Calculated properties

## Al3GaPt4 (R3)
r2SCAN meta-GGA results
resistivity times mean free path along worst axis: 33.2 ×10⁻¹⁶ Ω m²

## Ag3SnF8 (C222)
r2SCAN meta-GGA results
resistivity times mean free path along worst axis: 651 ×10⁻¹⁶ Ω m²
spin polarisation of current: -98 %

## GaInPd2 (P21)
r2SCAN meta-GGA results
resistivity times mean free path along worst axis: 16.6 ×10⁻¹⁶ Ω m²

## Zn5IrRh2Mg2 (P4/mbm)
r2SCAN meta-GGA results
resistivity times mean free path along worst axis: 23.8 ×10⁻¹⁶ Ω m²

## GaAgBa2 (R3m)
r2SCAN+rVV10 results
resistivity times mean free path along worst axis: 47.6 ×10⁻¹⁶ Ω m²
spin polarisation of current: 25 %

## Ag4Zn3Al (I4/mmm)
r2SCAN meta-GGA results
resistivity times mean free path along worst axis: 10.8 ×10⁻¹⁶ Ω m²

## CrW5V2 (Pbam)
r2SCAN meta-GGA results
resistivity times mean free path along worst axis: 14.9 ×10⁻¹⁶ Ω m²

## Sn3Sc5P (P63/mcm)
r2SCAN meta-GGA results
resistivity times mean free path along worst axis: 68.4 ×10⁻¹⁶ Ω m²

## TiAmSi3O9 (P-6c2)
r2SCAN+U results
resistivity times mean free path along worst axis: 457 ×10⁻¹⁶ Ω m²
spin polarisation of current: 100 %

## Pd4Lu3 (R-3)
r2SCAN meta-GGA results
resistivity times mean free path along worst axis: 23.1 ×10⁻¹⁶ Ω m²

## Ag2Mg3La (C2/m)
r2SCAN meta-GGA results
resistivity times mean free path along worst axis: 22.4 ×10⁻¹⁶ Ω m²

## Al12Pd7Ca2 (P-6)
r2SCAN meta-GGA results
resistivity times mean free path along worst axis: 34.2 ×10⁻¹⁶ Ω m²

## Hf4C2TeS (P-6m2)
r2SCAN meta-GGA results
resistivity times mean free path along worst axis: 59.5 ×10⁻¹⁶ Ω m²

## NiY2P (Amm2)
r2SCAN meta-GGA results
resistivity times mean free path along worst axis: 38.7 ×10⁻¹⁶ Ω m²
spin polarisation of current: 7 %

## Sn3IrRh4Sr2 (P-4m2)
r2SCAN meta-GGA results
resistivity times mean free path along worst axis: 27.3 ×10⁻¹⁶ Ω m²

## MnCrV3 (Cmcm)
r2SCAN meta-GGA results
resistivity times mean free path along worst axis: 17.3 ×10⁻¹⁶ Ω m²
spin polarisation of current: -28 %

## GaZn3Cu4La2 (P-4m2)
r2SCAN meta-GGA results
resistivity times mean free path along worst axis: 25.7 ×10⁻¹⁶ Ω m²

## AlY2S (Cmcm)
r2SCAN meta-GGA results
resistivity times mean free path along worst axis: 35.9 ×10⁻¹⁶ Ω m²

## Al5Rh3Y2 (Cmc21)
r2SCAN meta-GGA results
resistivity times mean free path along worst axis: 48.6 ×10⁻¹⁶ Ω m²

## CaScIn (P63/mmc)
r2SCAN meta-GGA results
resistivity times mean free path along worst axis: 78.3 ×10⁻¹⁶ Ω m²

## Sn2Au9Ag (P-1)
r2SCAN meta-GGA results
resistivity times mean free path along worst axis: 19.5 ×10⁻¹⁶ Ω m²

## ScSrP (P4/nmm)
r2SCAN+rVV10 results
resistivity times mean free path along worst axis: 226 ×10⁻¹⁶ Ω m²

## CdPt5As (P4/mmm)
r2SCAN meta-GGA results
resistivity times mean free path along worst axis: 15.7 ×10⁻¹⁶ Ω m²

## YAu4Zn6 (P-6m2)
r2SCAN meta-GGA results
resistivity times mean free path along worst axis: 16.2 ×10⁻¹⁶ Ω m²

## Cu5ZnIn2 (P4/mmm)
r2SCAN meta-GGA results
resistivity times mean free path along worst axis: 9.78 ×10⁻¹⁶ Ω m²

## In5NbZr6 (Cmmm)
r2SCAN meta-GGA results
resistivity times mean free path along worst axis: 32.3 ×10⁻¹⁶ Ω m²

## Pd7Mg2Sb2 (Imm2)
r2SCAN meta-GGA results
resistivity times mean free path along worst axis: 20.6 ×10⁻¹⁶ Ω m²

## GaPdSc2 (P4/mmm)
r2SCAN meta-GGA results
resistivity times mean free path along worst axis: 14.7 ×10⁻¹⁶ Ω m²

## Zn2Rh3Ge (P-3m1)
r2SCAN meta-GGA results
resistivity times mean free path along worst axis: 31.0 ×10⁻¹⁶ Ω m²

## SnHf4C2Te (P-6m2)
r2SCAN meta-GGA results
resistivity times mean free path along worst axis: 80.6 ×10⁻¹⁶ Ω m²

## AuCoSe2 (P21/m)
r2SCAN meta-GGA results
resistivity times mean free path along worst axis: 827 ×10⁻¹⁶ Ω m²

## TiRhSi (Pnma)
r2SCAN meta-GGA results
resistivity times mean free path along worst axis: 22.0 ×10⁻¹⁶ Ω m²